Relaxed structures from a DFT study of Si on Se's site in Ge4Se3S (P-1)

They can include metastable forms and reference structures, such as a clean host or a free molecule. Learned potentials proposed many of the starting structures, and made any amorphous part.

A periodic cell (Ge32S8Se23Si, charge -2), relaxed in r2SCAN+rVV10 with forces of up to 0.20 eV/Å left:
64
Lattice="-11.7588 0.0165 -0.0215 3.5389 -2.9523 -10.8487 -3.7098 -11.5476 0.0072" pbc="T T T"
Ge -5.861 -13.477 -9.472
Ge -3.437 -10.593 -9.468
Ge -1.076 -7.698 -9.48
Ge -6.962 -7.611 -9.525
Ge -4.614 -4.727 -9.531
Ge -9.295 -10.558 -9.422
Ge 1.346 -4.844 -9.432
Se -2.475 -13.849 -9.294
Ge -11.71 -13.454 -9.347
Se -0.062 -10.915 -9.267
Se -5.939 -10.944 -9.199
Se -3.57 -8.074 -9.197
Se -9.456 -8.013 -9.226
Se -1.187 -5.173 -9.216
Se -7.092 -5.105 -9.157
Se -8.361 -13.779 -9.142
S -2.926 -10.994 -7.107
S -8.864 -10.869 -7.051
S -10.017 -5.128 -7.066
S -4.084 -5.141 -7.098
Se -0.648 -8.055 -6.98
Se -6.535 -8.009 -7.025
Se -1.67 -2.262 -6.988
Si -7.595 -2.224 -6.947
Ge -2.836 -13.406 -6.836
Ge -12.308 -10.632 -6.829
Ge -6.492 -10.533 -6.703
Ge -9.905 -7.519 -6.722
Ge -4.031 -7.53 -6.701
Ge -1.703 -4.803 -6.723
Ge -8.887 -13.315 -6.634
Ge -7.608 -4.673 -6.642
Ge -8.754 -1.354 -4.944
Ge -7.94 -6.857 -4.188
Ge -6.839 -12.638 -4.141
Ge -4.337 -9.755 -4.12
Ge -10.243 -9.726 -4.13
Ge -2.053 -6.994 -4.109
Ge 0.427 -3.975 -4.123
Ge -5.468 -3.883 -4.144
Se -10.115 -12.247 -3.877
Se -5.42 -6.431 -3.865
S -8.951 -3.67 -3.9
Se -4.304 -12.252 -3.756
S -7.863 -9.304 -3.821
Se -11.303 -6.509 -3.824
S -3.091 -3.518 -3.792
S -1.983 -9.364 -3.715
Se -4.909 -9.324 -1.652
Se -6.017 -3.541 -1.652
Se -10.74 -9.38 -1.621
Se -8.373 -6.409 -1.637
Se -2.508 -6.41 -1.637
Se -11.84 -3.573 -1.646
Se -9.433 -0.674 -1.611
Se -3.606 -0.616 -1.615
Ge -7.44 -9.636 -1.451
Ge -8.546 -3.842 -1.521
Ge -5.005 -6.805 -1.367
Ge -2.602 -3.875 -1.432
Ge -6.123 -1.001 -1.375
Ge -13.278 -9.778 -1.304
Ge -10.846 -6.852 -1.317
Ge -0.096 -1.03 -1.226

A periodic cell (Ge32S8Se23Si), relaxed in r2SCAN+rVV10:
64
Lattice="-11.7588 0.0165 -0.0215 3.5389 -2.9523 -10.8487 -3.7098 -11.5476 0.0072" pbc="T T T"
Ge -11.789 -13.431 -9.606
Se -0.053 -10.918 -9.453
Ge -3.468 -10.59 -9.491
Ge -9.244 -10.533 -9.467
Ge -1.06 -7.765 -9.465
Ge -6.954 -7.511 -9.451
Ge 1.363 -4.901 -9.46
Se -2.516 -13.867 -9.442
Ge -5.907 -13.461 -9.399
Ge -4.567 -4.728 -9.34
Se -3.565 -8.082 -9.197
Se -9.442 -7.986 -9.235
Se -1.153 -5.232 -9.222
Se -5.963 -10.929 -9.146
Se -8.384 -13.78 -9.009
Se -7.057 -5.009 -8.988
Si -7.716 -2.127 -7.191
S -2.867 -11.068 -7.14
S -8.949 -10.795 -7.059
S -10.082 -5.109 -7.075
Ge -12.245 -10.818 -7.028
Se -0.602 -8.184 -6.973
Se -6.522 -7.953 -6.976
S -4.026 -5.168 -7.011
Se -1.57 -2.272 -6.955
Ge 1.038 -1.9 -6.99
Ge -6.556 -10.478 -6.661
Ge -3.987 -7.576 -6.682
Ge -9.903 -7.542 -6.722
Ge -1.614 -4.819 -6.716
Ge -9.05 -13.178 -6.486
Ge -7.782 -4.526 -6.457
Ge -4.296 -9.785 -4.204
Ge -2.005 -6.968 -4.155
Ge -7.919 -6.907 -4.221
Ge -5.43 -3.96 -4.21
Ge -3.075 -1.195 -4.245
Ge -12.799 -12.621 -4.073
Ge -10.284 -9.672 -4.11
Ge 0.363 -3.937 -4.077
Se -10.255 -12.23 -3.855
Se -5.397 -6.489 -3.895
Se -4.244 -12.308 -3.826
S -7.888 -9.356 -3.846
S -1.933 -9.382 -3.772
Se -11.27 -6.47 -3.83
S -3.04 -3.592 -3.831
S -8.992 -3.501 -3.823
Se -4.903 -9.356 -1.757
Se -2.472 -6.458 -1.669
Se -8.338 -6.422 -1.667
Se -5.976 -3.575 -1.707
Se -3.558 -0.702 -1.71
Se -10.749 -9.327 -1.602
Se -11.858 -3.559 -1.601
Se -9.42 -0.66 -1.584
Ge -7.415 -9.714 -1.495
Ge -13.278 -9.667 -1.407
Ge -4.983 -6.835 -1.398
Ge -8.483 -3.901 -1.449
Ge -2.63 -3.92 -1.439
Ge -6.037 -1.061 -1.36
Ge -10.827 -6.793 -1.325
Ge -0.167 -1.021 -1.308

A periodic cell (Ge32S8Se23Si, atomic moments summing to 1.2 μB), relaxed in r2SCAN+rVV10:
64
Lattice="-11.7588 0.0165 -0.0215 3.5389 -2.9523 -10.8487 -3.7098 -11.5476 0.0072" pbc="T T T"
Ge -11.741 -13.483 -9.493
Ge -1.059 -7.735 -9.458
Ge -6.983 -7.569 -9.519
Ge 1.337 -4.867 -9.455
Ge -5.909 -13.453 -9.435
Ge -9.273 -10.558 -9.436
Ge -3.415 -10.614 -9.426
Ge -4.601 -4.719 -9.404
Se -2.49 -13.87 -9.332
Se -0.038 -10.947 -9.318
Se -5.928 -10.923 -9.16
Se -3.555 -8.096 -9.197
Se -9.465 -8.005 -9.218
Se -1.173 -5.201 -9.217
Se -8.406 -13.765 -9.059
Se -7.102 -5.054 -9.07
S -2.881 -11.047 -7.061
S -4.084 -5.153 -7.056
S -10.061 -5.13 -7.061
S -8.896 -10.825 -7.037
Se -0.619 -8.099 -6.973
Se -6.526 -7.961 -7.029
Se -1.654 -2.264 -6.985
Si -7.741 -2.059 -7.031
Ge -12.259 -10.742 -6.848
Ge 0.97 -1.897 -6.842
Ge -6.507 -10.483 -6.681
Ge -9.909 -7.555 -6.708
Ge -4.012 -7.555 -6.706
Ge -1.688 -4.795 -6.723
Ge -9.027 -13.199 -6.553
Ge -7.787 -4.524 -6.625
Ge -4.323 -9.754 -4.169
Ge -7.927 -6.861 -4.192
Ge -5.449 -3.928 -4.191
Ge -3.106 -1.159 -4.222
Ge -12.747 -12.653 -4.143
Ge -10.279 -9.665 -4.121
Ge -2.023 -6.959 -4.142
Ge 0.388 -3.94 -4.106
Se -5.406 -6.468 -3.88
Se -4.284 -12.282 -3.825
Se -10.229 -12.219 -3.84
S -1.953 -9.367 -3.754
S -7.886 -9.292 -3.843
Se -11.279 -6.472 -3.82
S -3.065 -3.567 -3.828
S -8.977 -3.521 -3.815
Se -4.907 -9.339 -1.705
Se -8.358 -6.409 -1.666
Se -2.489 -6.439 -1.652
Se -5.98 -3.556 -1.686
Se -3.575 -0.651 -1.689
Se -10.764 -9.331 -1.611
Se -11.871 -3.559 -1.631
Se -9.439 -0.663 -1.62
Ge -7.424 -9.664 -1.471
Ge -13.291 -9.684 -1.388
Ge -4.995 -6.813 -1.381
Ge -8.49 -3.879 -1.436
Ge -2.64 -3.905 -1.443
Ge -10.845 -6.8 -1.315
Ge -6.053 -1.036 -1.335
Ge -0.183 -1.029 -1.319

A periodic cell (Ge32S8Se23Si, charge -1, atomic moments summing to 0.6 μB), relaxed in r2SCAN+rVV10:
64
Lattice="-11.7588 0.0165 -0.0215 3.5389 -2.9523 -10.8487 -3.7098 -11.5476 0.0072" pbc="T T T"
Ge -11.744 -13.45 -9.523
Ge -9.256 -10.529 -9.451
Ge -1.049 -7.736 -9.46
Ge -6.958 -7.546 -9.483
Ge 1.342 -4.859 -9.458
Se -2.506 -13.854 -9.387
Ge -5.898 -13.485 -9.408
Se -0.034 -10.908 -9.386
Ge -3.418 -10.623 -9.435
Ge -4.587 -4.73 -9.371
Se -5.927 -10.945 -9.153
Se -3.551 -8.1 -9.2
Se -9.446 -7.984 -9.238
Se -1.18 -5.198 -9.241
Se -8.391 -13.78 -9.052
Se -7.076 -5.054 -9.047
S -2.846 -11.074 -7.086
S -8.91 -10.812 -7.054
S -10.078 -5.094 -7.079
Si -7.761 -2.071 -7.089
Se -0.61 -8.101 -6.989
Se -6.519 -7.974 -6.995
S -4.053 -5.181 -7.034
Se -1.62 -2.281 -6.969
Ge -12.215 -10.834 -6.928
Ge 1.056 -1.915 -6.904
Ge -6.525 -10.5 -6.68
Ge -3.989 -7.581 -6.702
Ge -9.924 -7.511 -6.734
Ge -1.641 -4.807 -6.741
Ge -9.053 -13.213 -6.536
Ge -7.749 -4.51 -6.531
Ge -3.097 -1.19 -4.269
Ge -4.303 -9.785 -4.186
Ge -2.012 -6.965 -4.173
Ge -7.913 -6.905 -4.249
Ge -5.437 -3.962 -4.215
Ge -12.768 -12.651 -4.146
Ge -10.272 -9.682 -4.131
Ge 0.374 -3.94 -4.104
Se -5.399 -6.491 -3.883
Se -4.272 -12.303 -3.818
Se -10.242 -12.235 -3.845
S -7.878 -9.351 -3.844
S -1.939 -9.369 -3.766
Se -11.275 -6.473 -3.833
S -3.054 -3.585 -3.833
S -8.986 -3.518 -3.825
Se -4.899 -9.356 -1.73
Se -2.475 -6.452 -1.672
Se -8.338 -6.419 -1.68
Se -5.986 -3.571 -1.705
Se -3.575 -0.685 -1.711
Se -10.746 -9.325 -1.621
Se -11.865 -3.56 -1.627
Se -9.434 -0.663 -1.622
Ge -7.418 -9.705 -1.483
Ge -13.279 -9.68 -1.396
Ge -4.979 -6.837 -1.377
Ge -8.49 -3.903 -1.447
Ge -2.631 -3.917 -1.442
Ge -10.822 -6.795 -1.327
Ge -6.049 -1.052 -1.343
Ge -0.174 -1.02 -1.295

A periodic cell (Ge32S8Se23Si, charge +2), relaxed in r2SCAN+rVV10:
64
Lattice="-11.7588 0.0165 -0.0215 3.5389 -2.9523 -10.8487 -3.7098 -11.5476 0.0072" pbc="T T T"
Ge -0.393 -13.495 -10.298
Ge -6.979 -7.777 -9.549
Ge -1.105 -7.725 -9.504
Ge -4.575 -4.811 -9.469
Ge 1.292 -4.832 -9.498
Ge -6.068 -13.414 -9.401
Ge -3.433 -10.536 -9.399
Se -7.049 -5.243 -9.403
Se -2.665 -13.85 -9.292
Se -8.73 -13.842 -9.206
Se -5.969 -10.912 -9.213
Ge -9.184 -10.681 -9.22
Se -9.486 -8.127 -9.222
Se -3.611 -8.007 -9.239
Se -1.201 -5.191 -9.24
Se -11.591 -11.522 -8.623
Si -10.63 -13.569 -7.696
S -9.92 -5.063 -7.164
S -4.112 -5.131 -7.088
S -3.068 -10.869 -6.99
Se -0.645 -7.954 -6.993
Se -6.525 -7.932 -7.032
Ge -7.571 -4.51 -7.03
Se -1.783 -2.206 -6.969
S -8.713 -10.754 -6.85
Ge -9.853 -7.498 -6.752
Ge -2.952 -13.293 -6.719
Ge -6.345 -10.443 -6.671
Ge -4.022 -7.521 -6.74
Ge -1.731 -4.769 -6.731
Ge -0.817 -10.354 -6.179
Ge -8.973 -12.984 -5.959
Ge -4.328 -9.814 -4.215
Ge -7.94 -6.899 -4.156
Ge -11.302 -3.964 -4.207
Ge -5.393 -3.965 -4.18
Ge -9.047 -1.174 -4.166
Ge -3.038 -1.191 -4.165
Ge -10.255 -9.629 -4.098
Ge -2.043 -6.872 -4.15
Se -4.17 -12.322 -3.892
S -1.975 -9.34 -3.852
Se -11.281 -6.49 -3.857
Se -5.405 -6.519 -3.853
S -8.909 -3.564 -3.876
Se -10.234 -12.207 -3.829
S -7.883 -9.318 -3.77
S -3.017 -3.596 -3.826
Se -8.363 -6.44 -1.652
Se -11.814 -3.633 -1.7
Se -5.92 -3.633 -1.671
Se -9.358 -0.7 -1.688
Se -10.784 -9.368 -1.601
Se -4.939 -9.337 -1.643
Se -2.477 -6.48 -1.624
Se -3.506 -0.689 -1.641
Ge -13.269 -9.728 -1.468
Ge -8.463 -3.908 -1.472
Ge -7.482 -9.712 -1.391
Ge -4.983 -6.764 -1.35
Ge -2.589 -3.933 -1.434
Ge -0.082 -1.149 -1.409
Ge -10.862 -6.804 -1.342
Ge -5.946 -1.154 -1.241

A periodic cell (Ge32S8Se23Si, charge +1, atomic moments summing to 0.7 μB), relaxed in r2SCAN+rVV10:
64
Lattice="-11.7588 0.0165 -0.0215 3.5389 -2.9523 -10.8487 -3.7098 -11.5476 0.0072" pbc="T T T"
Ge -11.819 -13.461 -9.619
Ge -9.265 -10.572 -9.473
Ge -3.461 -10.601 -9.479
Ge -1.055 -7.78 -9.451
Ge -6.969 -7.558 -9.501
Ge 1.354 -4.922 -9.459
Se -2.523 -13.892 -9.406
Ge -5.915 -13.458 -9.417
Se -0.068 -10.954 -9.425
Ge -4.564 -4.73 -9.364
Se -5.963 -10.933 -9.155
Se -3.556 -8.093 -9.194
Se -9.456 -8.018 -9.229
Se -1.147 -5.252 -9.196
Se -8.396 -13.779 -9.02
Se -7.064 -5.043 -9.02
Si -7.692 -2.127 -7.19
S -2.887 -11.067 -7.118
S -8.94 -10.82 -7.063
S -10.059 -5.153 -7.07
Ge -12.265 -10.813 -6.992
Se -0.599 -8.2 -6.955
Se -6.528 -7.964 -7.02
S -4.046 -5.166 -7.029
Se -1.602 -2.268 -6.961
Ge 0.986 -1.899 -6.945
Ge -6.544 -10.481 -6.67
Ge -9.885 -7.594 -6.717
Ge -4.008 -7.577 -6.686
Ge -1.65 -4.815 -6.693
Ge -7.797 -4.554 -6.562
Ge -9.033 -13.189 -6.503
Ge -4.285 -9.776 -4.19
Ge -7.917 -6.853 -4.194
Ge -5.419 -3.94 -4.207
Ge -3.066 -1.179 -4.237
Ge -12.793 -12.603 -4.059
Ge -10.288 -9.64 -4.103
Ge -1.988 -6.966 -4.147
Ge 0.395 -3.935 -4.079
Se -10.248 -12.206 -3.868
S -7.89 -9.285 -3.862
Se -5.392 -6.479 -3.91
Se -4.24 -12.305 -3.823
Se -11.255 -6.468 -3.811
S -3.03 -3.584 -3.842
S -8.972 -3.483 -3.81
S -1.92 -9.379 -3.749
Se -4.905 -9.329 -1.748
Se -2.474 -6.45 -1.668
Se -8.333 -6.411 -1.67
Se -5.958 -3.552 -1.709
Se -3.553 -0.663 -1.716
Se -10.751 -9.327 -1.592
Se -11.853 -3.554 -1.608
Se -9.412 -0.677 -1.567
Ge -7.415 -9.671 -1.502
Ge -2.63 -3.913 -1.452
Ge -13.272 -9.682 -1.389
Ge -4.987 -6.804 -1.416
Ge -8.464 -3.879 -1.443
Ge -6.031 -1.033 -1.375
Ge -10.822 -6.792 -1.306
Ge -0.164 -1.024 -1.312

A periodic cell (Ge32S8Se23Si, charge +4), relaxed in r2SCAN+rVV10 with forces of up to 0.10 eV/Å left:
64
Lattice="-11.7588 0.0165 -0.0215 3.5389 -2.9523 -10.8487 -3.7098 -11.5476 0.0072" pbc="T T T"
Ge -0.342 -13.247 -10.192
Ge -6.005 -13.335 -9.632
Ge -7.008 -7.577 -9.602
Ge -9.334 -10.623 -9.479
Ge -1.059 -7.653 -9.461
Ge -3.463 -10.53 -9.416
Ge -4.522 -4.792 -9.424
Ge 1.384 -4.776 -9.364
Se -6.015 -10.799 -9.263
Se -8.531 -13.802 -9.247
Se -0.107 -10.933 -9.201
Se -9.475 -8.069 -9.249
Se -3.576 -7.995 -9.223
Se -7.059 -5.013 -9.203
Se -2.578 -13.804 -9.117
Se -1.119 -5.115 -9.118
S -8.812 -10.995 -7.056
Se -6.574 -7.837 -7.068
Se -1.956 -2.118 -7.059
S -3.079 -10.84 -7.012
Se -0.666 -8.039 -6.97
S -9.85 -5.236 -6.985
S -4.086 -5.125 -7.043
Ge -8.456 -13.318 -6.802
Ge -6.474 -10.456 -6.769
Ge -7.493 -5.164 -6.75
Ge -0.665 -10.585 -6.706
Ge -9.911 -7.682 -6.745
Ge -4.015 -7.527 -6.742
Ge -1.747 -4.682 -6.689
Ge -3.066 -13.2 -6.621
Si -6.791 -2.917 -5.377
Ge -11.198 -4.123 -4.443
Ge -4.359 -9.771 -4.192
Ge -10.237 -9.542 -4.202
Ge -2.005 -6.979 -4.19
Ge -12.872 -12.583 -4.1
Ge -6.903 -12.629 -4.098
Ge -7.946 -6.82 -4.075
Se -10.326 -12.321 -3.956
Se -4.38 -12.296 -3.876
Se -11.216 -6.608 -3.877
S -8.748 -3.477 -3.923
S -1.991 -9.405 -3.835
S -7.878 -9.23 -3.806
Se -5.377 -6.47 -3.79
Ge -5.296 -4.058 -3.792
S -3.076 -3.529 -3.799
Se -11.758 -3.643 -1.865
Se -10.803 -9.376 -1.671
Se -2.403 -6.496 -1.651
Se -3.633 -0.609 -1.654
Se -4.954 -9.301 -1.616
Se -8.347 -6.401 -1.61
Se -9.498 -0.681 -1.63
Ge -13.329 -9.675 -1.484
Se -5.938 -3.528 -1.516
Ge -7.516 -9.618 -1.415
Ge -2.463 -3.983 -1.363
Ge -8.475 -3.872 -1.439
Ge -0.212 -1.172 -1.389
Ge -6.119 -0.982 -1.413
Ge -10.859 -6.812 -1.316
Ge -4.893 -6.763 -1.219

A periodic cell (Ge32S8Se23Si, charge +3, atomic moments summing to 0.6 μB), relaxed in r2SCAN+rVV10 with forces of up to 0.11 eV/Å left:
64
Lattice="-11.7588 0.0165 -0.0215 3.5389 -2.9523 -10.8487 -3.7098 -11.5476 0.0072" pbc="T T T"
Ge -0.286 -13.24 -10.279
Ge -5.94 -13.355 -9.567
Ge -7.019 -7.527 -9.584
Ge -9.352 -10.581 -9.458
Ge -1.078 -7.697 -9.483
Ge -3.488 -10.539 -9.41
Ge 1.409 -4.821 -9.4
Ge -4.527 -4.742 -9.393
Se -8.453 -13.756 -9.16
Se -2.522 -13.83 -9.249
Se -0.11 -10.94 -9.218
Se -6.022 -10.826 -9.214
Se -9.494 -8.024 -9.241
Se -3.596 -8.006 -9.217
Se -1.109 -5.164 -9.19
Se -7.062 -4.96 -9.171
Se -6.59 -7.839 -7.06
Se -1.702 -2.21 -7.056
S -8.886 -10.873 -7.028
S -3.049 -10.906 -7.03
Se -0.681 -8.056 -6.983
S -9.888 -5.169 -7.012
S -4.045 -5.099 -7.039
Ge -2.891 -13.311 -6.757
Ge -8.362 -13.167 -6.734
Ge -0.663 -10.606 -6.72
Ge -6.525 -10.403 -6.726
Ge -9.93 -7.613 -6.741
Ge -4.037 -7.505 -6.742
Ge -7.533 -5.05 -6.687
Ge -1.649 -4.752 -6.73
Si -6.57 -2.699 -5.582
Ge -4.331 -9.802 -4.225
Ge -10.234 -9.598 -4.236
Ge -2.023 -6.993 -4.185
Ge -11.315 -4.047 -4.224
Ge -6.844 -12.663 -4.133
Ge -7.996 -6.823 -4.092
Ge -9.201 -1.153 -4.093
Se -10.362 -12.362 -3.963
Se -11.263 -6.576 -3.853
Ge -5.315 -4.007 -3.883
Se -4.331 -12.317 -3.85
S -1.979 -9.425 -3.837
S -7.883 -9.25 -3.818
Se -5.422 -6.435 -3.839
S -8.965 -3.568 -3.785
S -3.065 -3.546 -3.8
Se -10.785 -9.428 -1.694
Se -4.96 -9.288 -1.659
Se -2.449 -6.49 -1.651
Se -11.851 -3.636 -1.694
Se -3.612 -0.626 -1.671
Se -8.374 -6.429 -1.605
Se -5.998 -3.555 -1.589
Se -9.482 -0.698 -1.602
Ge -13.305 -9.705 -1.485
Ge -7.515 -9.64 -1.422
Ge -8.565 -3.897 -1.398
Ge -6.081 -1.031 -1.385
Ge -10.873 -6.878 -1.32
Ge -4.939 -6.747 -1.265
Ge -2.573 -3.98 -1.337
Ge -0.207 -1.135 -1.34

A periodic cell (Ge32S8Se23Si, charge +4), relaxed in r2SCAN+rVV10 with forces of up to 0.14 eV/Å left:
64
Lattice="-11.7588 0.0165 -0.0215 3.5389 -2.9523 -10.8487 -3.7098 -11.5476 0.0072" pbc="T T T"
Ge -0.359 -13.507 -10.484
Ge -7.035 -7.725 -9.593
Ge -5.981 -13.38 -9.494
Ge -3.451 -10.506 -9.507
Ge -1.107 -7.8 -9.522
Ge -4.552 -4.855 -9.512
Ge 1.442 -4.89 -9.478
Se -2.607 -13.904 -9.447
Se -7.046 -5.147 -9.381
Se -8.573 -13.875 -9.3
Se -6.004 -10.869 -9.299
Se -3.616 -7.994 -9.275
Se -1.119 -5.228 -9.325
Se -9.509 -8.178 -9.178
Ge -9.178 -10.769 -9.068
Se -11.384 -11.987 -8.206
Si -6.42 -2.295 -7.51
S -3.028 -10.904 -7.121
Se -6.502 -7.884 -7.083
S -4.088 -5.09 -7.147
S -9.866 -5.038 -7.149
Se -1.745 -2.191 -7.076
Se -0.676 -7.904 -7.011
Ge -2.871 -13.31 -6.907
Ge -7.385 -4.725 -6.89
Ge -6.166 -10.361 -6.775
Ge -4.008 -7.48 -6.783
Ge -1.709 -4.719 -6.814
S -8.562 -10.59 -6.722
Ge -9.89 -7.463 -6.717
Ge -0.918 -10.273 -6.067
Ge -8.837 -12.657 -5.724
Ge -11.272 -3.985 -4.266
Ge -9.006 -1.254 -4.345
Ge -4.555 -9.659 -4.216
Ge -7.962 -6.885 -4.179
Ge -2.108 -6.791 -4.178
Ge -10.28 -9.577 -4.099
Ge -5.461 -3.982 -4.121
Se -4.477 -12.246 -4.006
Ge -3.142 -1.373 -4.04
S -2.149 -9.274 -3.941
Se -11.323 -6.492 -3.885
S -8.867 -3.615 -3.923
Se -10.264 -12.165 -3.779
Se -5.423 -6.49 -3.843
S -3.03 -3.649 -3.804
S -7.896 -9.296 -3.748
Se -9.467 -0.677 -1.899
Se -8.406 -6.45 -1.676
Se -11.82 -3.575 -1.739
Se -3.563 -0.692 -1.728
Ge -13.357 -9.717 -1.592
Se -10.874 -9.345 -1.636
Se -5.021 -9.258 -1.632
Se -2.487 -6.487 -1.622
Se -5.941 -3.71 -1.628
Ge -8.503 -3.92 -1.496
Ge -0.171 -1.112 -1.518
Ge -7.572 -9.682 -1.393
Ge -10.912 -6.778 -1.361
Ge -2.552 -3.961 -1.354
Ge -4.998 -6.679 -1.309
Ge -5.873 -1.339 -0.768

A periodic cell (Ge32S8Se23Si, charge +4), relaxed in r2SCAN+rVV10 with forces of up to 0.12 eV/Å left:
64
Lattice="-11.7588 0.0165 -0.0215 3.5389 -2.9523 -10.8487 -3.7098 -11.5476 0.0072" pbc="T T T"
Ge -0.199 -13.27 -10.519
Ge -5.944 -13.327 -9.706
Ge -7.019 -7.635 -9.672
Ge -3.443 -10.524 -9.504
Ge -1.049 -7.695 -9.496
Ge -4.45 -4.799 -9.513
Ge -9.239 -10.709 -9.386
Se -7.008 -5.048 -9.328
Ge 1.512 -4.883 -9.35
Se -8.423 -13.81 -9.249
Se -2.3 -13.815 -9.181
Se -0.044 -11.122 -9.178
Se -5.969 -10.806 -9.246
Se -9.482 -8.148 -9.245
Se -3.572 -8.024 -9.242
Se -1.033 -5.145 -9.181
Si -1.078 -12.557 -7.435
S -2.822 -11.036 -7.058
Se -6.563 -7.807 -7.1
S -4.034 -5.173 -7.109
Se -1.942 -2.194 -7.064
S -8.727 -11.014 -7.007
S -9.776 -5.27 -7.03
Se -0.64 -7.886 -6.935
Ge -6.43 -10.422 -6.764
Ge -4.013 -7.548 -6.767
Ge -7.407 -5.162 -6.805
Ge -9.857 -7.679 -6.732
Ge -1.693 -4.773 -6.721
Ge -4.603 -1.842 -6.681
Ge -12.518 -10.118 -5.884
Ge 0.322 -1.752 -5.867
Ge -4.384 -9.697 -4.262
Ge -10.185 -9.828 -4.111
Ge -7.913 -6.95 -4.119
Ge -2.056 -6.776 -4.12
Ge -11.202 -4.017 -4.111
Ge -5.432 -3.98 -4.13
Ge -8.929 -1.253 -4.101
Ge -3.203 -1.208 -4.06
Se -10.154 -12.349 -3.858
S -1.992 -9.295 -3.856
Se -11.269 -6.514 -3.855
Se -4.38 -12.246 -3.793
S -7.835 -9.393 -3.824
Se -5.399 -6.545 -3.833
S -8.844 -3.642 -3.817
S -3.033 -3.589 -3.751
Se -4.935 -9.303 -1.733
Se -11.787 -3.658 -1.665
Se -10.708 -9.398 -1.632
Se -8.335 -6.511 -1.639
Se -2.468 -6.481 -1.613
Se -5.916 -3.641 -1.618
Se -9.332 -0.742 -1.636
Se -3.516 -0.705 -1.613
Ge -13.182 -9.782 -1.427
Ge -7.461 -9.716 -1.439
Ge -8.429 -3.975 -1.403
Ge -2.583 -3.948 -1.37
Ge -10.84 -6.83 -1.332
Ge -4.98 -6.744 -1.33
Ge -6.019 -1.124 -1.319
Ge -0.011 -1.219 -1.181

A periodic cell (Ge32S8Se23Si, charge +3, atomic moments summing to 0.6 μB), relaxed in r2SCAN+rVV10 with forces of up to 0.11 eV/Å left:
64
Lattice="-11.7588 0.0165 -0.0215 3.5389 -2.9523 -10.8487 -3.7098 -11.5476 0.0072" pbc="T T T"
Ge -0.405 -13.449 -10.422
Ge -7.011 -7.769 -9.563
Ge -1.107 -7.747 -9.515
Ge -4.562 -4.847 -9.486
Ge 1.357 -4.846 -9.491
Ge -6.03 -13.397 -9.445
Ge -3.441 -10.517 -9.432
Se -7.05 -5.219 -9.387
Se -8.676 -13.862 -9.261
Se -2.646 -13.862 -9.343
Se -3.619 -7.991 -9.256
Se -1.166 -5.194 -9.3
Se -5.983 -10.893 -9.233
Se -9.505 -8.161 -9.196
Ge -9.172 -10.727 -9.147
Se -11.505 -11.735 -8.451
Si -6.703 -2.157 -7.624
S -9.897 -5.05 -7.159
S -4.098 -5.121 -7.111
S -3.071 -10.871 -7.035
Se -6.517 -7.923 -7.046
Se -0.667 -7.93 -7.003
Ge -7.49 -4.631 -6.957
Se -1.78 -2.205 -7.019
Ge -2.938 -13.293 -6.784
S -8.657 -10.709 -6.775
Ge -4.016 -7.513 -6.757
Ge -1.716 -4.757 -6.784
Ge -6.277 -10.418 -6.694
Ge -9.88 -7.485 -6.733
Ge -0.875 -10.311 -6.109
Ge -8.941 -12.848 -5.79
Ge -4.41 -9.768 -4.229
Ge -7.96 -6.883 -4.17
Ge -2.074 -6.837 -4.155
Ge -5.383 -3.958 -4.165
Ge 0.463 -3.984 -4.211
Ge -9.057 -1.198 -4.209
Ge -10.274 -9.603 -4.092
Ge -3.048 -1.278 -4.126
Se -4.245 -12.29 -3.933
S -2.047 -9.317 -3.882
Se -11.303 -6.486 -3.862
Se -5.419 -6.492 -3.867
S -8.898 -3.577 -3.887
Se -10.272 -12.183 -3.78
S -7.901 -9.3 -3.752
S -2.996 -3.621 -3.804
Se -4.99 -9.279 -1.654
Se -8.388 -6.439 -1.665
Se -5.913 -3.656 -1.673
Se -11.795 -3.629 -1.71
Se -9.407 -0.694 -1.742
Se -3.532 -0.687 -1.699
Se -10.821 -9.362 -1.609
Se -2.488 -6.48 -1.619
Ge -13.303 -9.728 -1.502
Ge -8.47 -3.91 -1.482
Ge -7.532 -9.699 -1.387
Ge -2.553 -3.945 -1.386
Ge -0.126 -1.151 -1.437
Ge -10.891 -6.794 -1.345
Ge -5.004 -6.697 -1.347
Ge -5.915 -1.223 -1.054
